* Ag1 Pd1 Se3 in C2/m, no. 12: DFT-r2SCAN CIE L* 74, CIELAB a* 0.00, colour coordinate b* 9, C*$_{ab}$ 9
* In1 Se8 Zr4 in R-3m, no. 166: r²SCAN+rVV10 occupation n_5s per In atom 1.7, centre of gravity of the occupied In 5s states with respect to the Fermi energy -3.92 eV, occupation n_5p per In atom 1.1, occupation n_4d per Zr atom 2.8, occupation n_4p per Se atom 4.5, centre of gravity of the occupied Se 4p states with respect to the Fermi energy -3.58 eV
* Sc3CuSi3 in C2/m: DFT-r2SCAN C$_{46}$ 4.8 GPa
* LaMnCoP2 in I-4m2: DFT-r2SCAN bulk resistivity times mean free path along the axis where the product is largest 41.8 ×10⁻¹⁶ Ω m²
* Ag1 Ge1 S3 Sc1 in Cmcm, no. 63: DFT-r2SCAN C$_{44}$ 11.6 GPa, C$_{55}$ 26.4 GPa, C$_{66}$ 23.7 GPa
* Ni2 Ti1 Zr2 in Immm, no. 71: DFT-r2SCAN electric field gradient (EFG) V$_{zz}$ at zirconium nuclei -2.52 ×10²¹ V/m², asymmetry parameter η of the Zr EFG tensor 0.60, Zr quadrupolar coupling constant C$_Q$ (absolute value) 10.7 MHz, highest pure quadrupole resonance frequency of zirconium 3.04 MHz, electric field gradient (EFG) V$_{zz}$ at titanium nuclei 3.97 ×10²¹ V/m², asymmetry parameter η of the Ti EFG tensor 0.36
* Ge1 Rh2 Zn1 in Fm-3m, no. 225: DFT-r2SCAN plasma frequency ω$_p$ 5.18 eV, root-mean-square Fermi velocity 6.54 ×10⁵ m/s, figure of merit ρ$_{0λ}$ 13.7 ×10⁻¹⁶ Ω m²
* In2 Mg1 Sr1 Zn2 in P-3m1, no. 164: DFT-r2SCAN occupation n_3d per Zn atom 10, centre of gravity of the occupied Zn 3d states with respect to the Fermi energy -7.63 eV, occupation n_5s per In atom 1.6, centre of gravity of the occupied In 5s states with respect to the Fermi energy -5.82 eV, occupation n_5p per In atom 3.4, centre of gravity of the occupied In 5p states with respect to the Fermi energy -2.32 eV